Calculated properties

Within r2SCAN, Ti₇SiN₈ (Fm3̄m, no. 225) is found to have an ε′(633 nm) of -9.8 and an imaginary relative permittivity (2nk) at 633 nm of 6.6.
Th2Au (I4/mcm) was studied in r2SCAN, where its ε′(633 nm) equals -20 and its imaginary relative permittivity (2nk) at 633 nm equals 26.
Within r2SCAN, ScRhSn₄ (I4/mcm, no. 140) is found to have an ε′(633 nm) of 2.2 and an imaginary relative permittivity (2nk) at 633 nm of 24.
Within r2SCAN, YScMg₄ (F4̄3m, no. 216) is found to have an ε′(633 nm) of -0.81 and an imaginary relative permittivity (2nk) at 633 nm of 11.
Within r2SCAN, ScZrNiIr (F4̄3m, no. 216) is found to have an ε′(633 nm) of -1.2 and an imaginary relative permittivity (2nk) at 633 nm of 11.
Within r2SCAN, Sc₂Pd₈Si (Immm, no. 71) is found to have an ε′(633 nm) of 6.1 and an imaginary relative permittivity (2nk) at 633 nm of 21.
IrBi₂ (Pnnm, no. 58) was studied in r2SCAN+rVV10, where its ε′(633 nm) equals 12 and its imaginary relative permittivity (2nk) at 633 nm equals 19.
Within r2SCAN, Mg2Ni5GaB2 (P4/mbm) is found to have an ε′(633 nm) of -3.3 and an imaginary relative permittivity (2nk) at 633 nm of 15.
Within r2SCAN, TbCo2Si2 (I4/mmm) is found to have an ε′(633 nm) of -2.4 and an imaginary relative permittivity (2nk) at 633 nm of 14.
Within r2SCAN+rVV10, CaSn2Bi (P4/mmm) is found to have an ε′(633 nm) of -24 and an imaginary relative permittivity (2nk) at 633 nm of 19.
NiCu3Zn2 (C2/m) was studied in r2SCAN, where its ε′(633 nm) equals -14 and its imaginary relative permittivity (2nk) at 633 nm equals 14.
MgCuAgGa (F4̄3m, no. 216) was studied in r2SCAN, where its ε′(633 nm) equals 8.7 and its imaginary relative permittivity (2nk) at 633 nm equals 23.